With transition-state theory on optB88-vdW//r²SCAN+rVV10 (no better than guessing on published processes), we obtain for the initial uptake of RuO4 after the inhibitor diethyl sulfide (100 Pa; a layer with a one-molecule gap in each cell wherever it stays) on bare Cu(111) versus methylated amorphous SiO2 (a model of SiOCH), with 2.8 Si-CH3 and 1.4 OH per nm² (precursor at 10 Pa) (remark: r2SCAN+rVV10 missed its lab check on sticking probabilities; first steps on ideal surfaces, not a film's selectivity; one patch of a glass that a learned potential made; the slab may have a lower form; this approach missed its lab check on selectivity; uptake on Cu(111) is rough; uptake on SiOCH may be too low) a log10 of the uptake rate on Cu(111) over that on SiOCH (150 °C) of 12.0, a log10 of the uptake rate on Cu(111) over that on SiOCH (250 °C) of 10.5 and a log10 of the uptake rate on Cu(111) over that on SiOCH (350 °C) of 9.5. Calculations on h-BN-like Al0.67Sc0.33N with 8.33% Ga substitution on the cation sublattice, layers constrained to be planar (zero pressure, one Al28Sc16Ga4N48 SQS) with HSE06 on r²SCAN+rVV10 geometries (remark: this method missed its lab check) yield a calculated band gap (counting any defect levels) of 2.83 eV. With r²SCAN+rVV10, we obtain for an In atom (in C2H6In; bonded to 2 C, and to 2 F of the surface) of reacted InMe3 (split into C2H6In (on F) and CH3 (on Al)) on amorphous Al2O3 with 7.2 F atoms/nm² (adsorbate coverage of 0.90 per nm²) (remark: one small patch, and a learned potential made the glass; the surface is metastable, as it has a lower form; other products may be lower) a shortest bond length In-C of 2.12 Å, a longest bond length In-C of 2.13 Å, a shortest bond length In-F (to the surface) of 2.20 Å, a longest bond length In-F (to the surface) of 2.25 Å and a height above the adsorbate-free surface's top heavy atom of 1.3 Å. Calculations on a Mo atom (bonded to 2 O and 2 Cl, and to O of the surface) of intact adsorbed MoO2Cl2 on bare anatase-phase TiO2 (101) substrate (adsorbate coverage of 0.86 per nm²) with PBEsol ΔSCF on r²SCAN+rVV10 geometries (remark: its lab check passed, but had no case like this; partly dissociated, with a bond stretched by over 18%; its calibration, in a metal, may not carry over; less sure, as electrons probably drifted into a level that the hole pulls down; functionals disagree widely; less sure for a transition metal in a compound) yield a core-level Mo 3d5/2 binding energy (from the vacuum level of the adsorbate-free surface, calibrated to one measured line) of 237.45 eV.